DFT results

crystal & space group & case & expt. & theory & remark & m$_e$* [mₑ] \\
\hline
ordered Si$_{2.5}$Ge$_{0.5}$P$_4$ & Cc & - & - & DFT (PBE) & - & 0.40 \\
Sn2GeSiO6 & R3 & - & - & DFT (PBE) & - & 0.89 \\
LiAuCl$_2$ & P3m1 & - & - & DFT (PBEsol) & - & 0.34 \\
Cs$_2$FCl & P4/mbm & - & - & DFT (PBEsol) & - & 0.40 \\
CrPS$_4$ & C2/m & - & - & rev-vdW-DF2 & - & 1.08 \\
CdZnNb$_2$S$_7$ & C2 & - & - & DFT (PBEsol) & doubtful & 1.23 \\
ScAlIn2O6 & R3 & -3% uniaxial strain along [0001] & - & DFT (PBEsol) & - & 0.32 \\
CdSn$_5$S$_6$ & Pm & biaxially strained by +0.75% in the (010) plane & - & r²SCAN+rVV10 & - & 0.35 \\
Sc$_5$InN$_6$ & C2/m & biaxially strained by -1.6% in the (001) plane & - & DFT (PBE) & doubtful & 0.37 \\
ordered GaP$_{0.75}$As$_{0.25}$ & Cm & - & - & DFT (PBEsol) & doubtful & 0.15 \\
TiO$_2$ & Fd$\bar{3}$m & - & TiO2 (anatase, I41/amd): electron mass = 1 m_e (single crystal) & GFN1-xTB (tight binding) & - & 1.75 \\
cubic perovskite CsSnF$_3$ & - & - & - & DFT (PBEsol) & - & 0.33 \\
RbScO$_2$ & P6$_3$/mmc & - & - & DFT-LDA & - & 0.61 \\
BiSbS$_3$ & - & two-dimensional crystal & - & DFT (PBE) & - & 0.15 \\
MoSeTe & Pm & - & - & vdW-DF-C09 & doubtful & 0.64 \\
GeCdZn2O4 & Pm & - & - & optB88-vdW & - & 1.08 \\